DFT results

Compound, Method, Newly formed Nb–O bond distance in product 1 [angstrom], Mayer bond order of the new Nb-O bond in the first product, Partial atomic charge (Hirshfeld) on Nb in product 1 [e], Interatomic distance R(H-I) of the newly created bond in the second product [angstrom], MBO of the newly formed H–I bond in product 2
protonolysis reaction NbI₅ + CH₃CH(CH₃)OH → Nb(CH₃CH(CH₃)O)I4 + HI in the gas phase, ωB97X-D3(BJ), 1.81, 1.19, 0.56, 1.61, 0.99